First-principles data

| formula | symmetry | system | method | density of states within about 0.4 eV of the Fermi energy [states/eV per atom] |
|---|---|---|---|---|
| LiPdGa<sub>2</sub> | Fm-3m | - | LDA (VWN) | 0.236 |
| 1T'-molybdenum ditelluride | - | - | r²SCAN+D3(BJ) | 0.310 |
| dicopper antimonide | P4/nmm | Pd<sub>Cu</sub> center (12-fold site), substitution level 1/16 | DFT (PBEsol) | 0.313 |
| ordered Hf<sub>0.5</sub>ZrTi<sub>0.5</sub>N | Amm2 | B<sub>N</sub> center (next to 2 Hf, 2 Ti and 2 Zr), substitution level 1/8 | DFT (PBE) | 0.531 |